Calculated properties

AlBa₃O₅(110) surface (I4/mcm) (terminated by half a plane of O, with Ba beneath) was studied in DFT (r2SCAN), where its WF equals 3.59 eV. F_S in Ga₂CaS₄ (Fddd) (Wyckoff site 32h, x = 0.0, y = 0.34, z = 0.5) was studied in r2SCAN with HSE06 band edges, where its 0–0 transition energy for hole capture starting from charge state -1 equals 2.23 eV and its Franck–Condon relaxation energy on hole trapping by the -1 charge state equals 1.67 eV. stannite SnMnCu₂Se₄(103) surface (I-42m) (terminated by half a plane of Cu, with Se and Sn beneath, from the bulk band edges) was studied in DFT (r2SCAN), where its VBM depth below vacuum equals 5.16 eV. Co on Zn's site in wurtzite ZnTe (P63mc) (in the growth that favours it most) was studied in r2SCAN+rVV10 with HSE06 band edges, where its defect formation energy with E_F halfway between the VBM and CBM equals 0.41 eV. Mn_Sc in Sc₂TeO₆ (P4₂/mnm) was studied in r2SCAN with HSE06 band edges, where its acceptor ionization energy (0/-) equals 2.51 eV, its transition level ε(0/-) measured down from the CBM equals 1.84 eV, its transition level ε(-/4-) measured from the VBM equals 3.77 eV and its transition level ε(-/4-) measured down from the CBM equals 0.57 eV. AlMnCr(001) surface (I4mm) (Cr-terminated, with Mn beneath) was studied in DFT (r2SCAN), where its WF equals 3.94 eV. Al_Ti in TiIn₂O₅ (Pnma) was studied in r2SCAN with HSE06 band edges (remark: further charges may be stable), where its E_ZPL (electron capture, initial charge 0) equals 2.48 eV, its reorganisation energy λ for electron capture by a centre of charge 0 equals 1.09 eV, its ⟨ħω⟩ (e⁻ capture, initial q = 0) equals 54 meV, its lower bound to the Huang-Rhys S factor for electron capture at a centre in charge state 0 equals 20.3, its classical energy barrier to non-radiative electron capture by the defect in charge state 0 equals 0.44 eV and its PL band maximum ħω_max for radiative capture of a CBM electron in charge state 0 equals 1.39 eV. The (100) surface of cubic BaSnO3 (Pm-3m) (ending in BaO over SnO2, from the bulk band edges) was studied in DFT (r2SCAN), where its VBM depth below vacuum equals 4.00 eV. In experiments on BaSnO3 (Pm-3m), the ionisation energy is 7.01 eV. Cr on Tb's site in BaTb2S4 (Pnma) (site 4c at 0.08 0.25 0.9, in the growth that favours it most) was studied in r2SCAN+rVV10 with HSE06 band edges (remark: further charges may be stable), where its defect formation energy with E_F halfway between the VBM and CBM equals 0.76 eV. Within r2SCAN with HSE06 band edges, C_O in La₃ONS₂ (C2/m) (remark: further charges may be stable) is found to have a transition level ε(-/2-) measured from the VBM of 2.31 eV and a transition level ε(-/2-) measured down from the CBM of 0.61 eV. Within DFT (r2SCAN), neutral V_O in fergusonite NbLuO₄ (C2/c) (8f site at (0.25, 0.03, 0.79), O-rich conditions) is found to have a defect formation energy of 6.08 eV. The (10-12) face of cinnabar (HgS) (S-terminated, with Hg beneath) was studied in r2SCAN+rVV10, where its surface energy γ equals 0.40 J m⁻².